First-principles data

Nd3Au3Sb4 (space group I-43d), at 300 K by r2SCAN+rVV10 -> third-order force as a percentage of the second-order force for classical thermal displacements 19, four-phonon scattering as a percentage of all scattering of heat-carrying phonons 4, percentage of κ_lat carried by phonon coherences 8
Ca3Cr2Si3O12 (space group Ia-3d), at 300 K by r2SCAN+U -> third-order force as a percentage of the second-order force for classical thermal displacements 13, four-phonon scattering as a percentage of all scattering of heat-carrying phonons 4, percentage of κ_lat carried by phonon coherences 11